First-principles data

When the aqueous Ge(OGeH3)2(OH)-OGeH3 + HCl reaction (Ge–O cleavage, GeO2 cluster model) (associative reaction path, 1 M etchant as a preformed complex, 3 added explicit waters) is calculated with B3LYP-D4/C-PCM (remark: this method missed its lab check), the Gibbs energy rise at 25 °C (between the two points that set ωB97M-V's barrier) is 23.9 kJ/mol. When H3O⁺-assisted cleavage of the Si–O bond by H3PO4 in water for the Si(OSiH3)(OH)2-OH cluster model of SiO2 (associative reaction path, 1 M etchant as a preformed complex, 3 added explicit waters) is calculated with B3LYP-D4/C-PCM (remark: this method missed its lab check), the Gibbs energy rise at 25 °C (between the two points that set ωB97M-V's barrier) is 67.8 kJ/mol. We ran B3LYP-D4/C-PCM on the aqueous cleavage of the Si-O bond of Si(OH)F2-OH by F⁻ (3 further explicit waters, etchant at 1 mol/L, associative path) (remark: this method missed its lab check) and found that its Gibbs energy rise at 25 °C (between the two points that set ωB97M-V's barrier) is 73.1 kJ/mol. When Si-H oxidation of SiH2(OH)-H by H2O2(aq) (stepwise oxidation mechanism, 3 additional explicit waters, etchant concentration 1 mol/L) is calculated with B3LYP-D4/C-PCM (remark: this method missed its lab check), the Gibbs energy rise at 25 °C (between the two points that set ωB97M-V's barrier) is 108.1 kJ/mol. When H3O⁺-assisted cleavage of the In–N bond by HF in water for the In(NH2)2(NH3)-NHIn(NH2)2(NH3) cluster model of InN (with 3 extra waters treated explicitly, 1 mol L⁻¹ preassembled etchant, metal first coordinates the incoming group) is calculated with B3LYP-D4/C-PCM (remark: this method missed its lab check; the metal has fewer neighbors than in many solids, so may react far more easily than its film; the metal may hold too few waters; ωB97M-V's barriers on metals are below measured ones; forms with a further bridge, which can be much lower, were left out), the Gibbs energy rise at 25 °C (between the two points that set ωB97M-V's barrier) is 84.4 kJ/mol. We ran B3LYP-D4/C-PCM on the aqueous cleavage of the Si-O bond of Si(CH3)2-O in the ring Si(CH3)2O(SiH2O) (a cluster model of a low-k organosilicate) by HF with H3O⁺ (associative reaction path, 1 M etchant as a preformed complex, 3 added explicit waters) (remark: this method missed its lab check) and found that its Gibbs energy rise at 25 °C (between the two points that set ωB97M-V's barrier) is 35.9 kJ/mol. When the aqueous cleavage of the Mo-O bond of MoO2(OH)-OMoO2OH (a cluster model of MoO3) by two HF (3 further explicit waters, etchant at 1 mol/L, its parts already together, a path on which the metal first binds the new group) is calculated with B3LYP-D4/C-PCM (remark: this method missed its lab check; a lower path may exist; the metal has fewer neighbors than in many solids, so may react far more easily than its film; the metal may hold too few waters; ωB97M-V's barriers on metals are below measured ones; forms with a further bridge, which can be much lower, were left out), the Gibbs energy rise at 25 °C (between the two points that set ωB97M-V's barrier) is 51.1 kJ/mol. We ran B3LYP-D4/C-PCM on Ge–Si bond oxidation in Ge(OH)3-SiH3 (SiGe model cluster) by aqueous ClO⁻ (stepwise oxidation mechanism, 3 additional explicit waters, etchant concentration 1 mol/L) (remark: this method missed its lab check; only the oxidant's O transfer was searched, and its Cl transfer may be much faster; ωB97M-V's barriers for Ge and SiGe are far above those from measured etch rates) and found that its Gibbs energy rise at 25 °C (between the two points that set ωB97M-V's barrier) is 37.3 kJ/mol.